formula, symmetry, system, method, remark, result
Ti2CoCu, I4/mmm, -, EAM (force field), -, "single-crystal elastic constant C44 77.15 GPa; polycrystalline Poisson's ratio ν (Hill average) 0.352; speed of sound (longitudinal, polycrystalline) 5.272 km/s; transverse elastic wave velocity in the polycrystal 2.519 km/s; θ_D^el 345.4 K"
Zn2SnHfO6, R3, -, SevenNet-l3i5 (machine-learned potential), -, volume per atom 11.8 Å³ per atom
NiTa2Br12, P-1, -, r2SCAN+rVV10, -, direction-averaged hole mass m_h (harmonic mean) 0.799 m_e; maximum local spin moment 1.532 μB
Ta2Nb4As3P3, Cm, -, PET-OMAD-S (machine-learned potential), -, incompressibility 174 GPa
Co3Pb, Cmcm, -, PBEsol+DMFT, -, largest paramagnetic-state d-shell local moment at long times 0.949 μB; largest instantaneous d-shell moment m_inst 1.639 μB; mass enhancement factor 2.329
Ag4Au4Al, Cm, -1% biaxial strain in the (001) plane, DFT (PBEsol), -, DOS within ~0.2 eV of E_F 0.299 states/eV per atom; strain-induced change in total energy 1.038 meV atom⁻¹; average of the two in-plane principal stresses (tension taken as positive) -0.971 GPa
KLiCrO4, I-4, ε_biax = +1% in the (001) plane, MGGAC, -, CBM effective mass 4.81 m_e
Mg2ZrCu4Ge, P4/mmm, -, MACE-MPA-0 (machine-learned potential), without LO-TO splitting, top zone-centre optical mode 283 cm^-1
Na3RhO4, I4/mmm, -, AM05, -, DOS within ~0.2 eV of E_F 0.597 states/eV per atom; spin polarisation near the Fermi level 90.45 %; maximum local spin moment 0.935 μB
YPd4Cu2Cd, R-3m, -, PET-OMAD-S (machine-learned potential), -, formation enthalpy -0.42 eV atom⁻¹
Ag8Ga, I4/mmm, -, MACE-MPA-0 (machine-learned potential), -, lowest optical-branch frequency at the BZ center (negative for an imaginary mode) 72.97 cm^-1
PdAuSn2, P-3m1, at p = 2 GPa, DFT (r2SCAN), -, "lattice parameter a 4.159 Å; lattice parameter c 5.600 Å; mass per unit volume 10.70 g cm⁻³; mean nearest-neighbour (NN) spacing 2.754 Å; ⟨d_NN⟩ (Sn site, 6-fold coordination) 2.780 Å"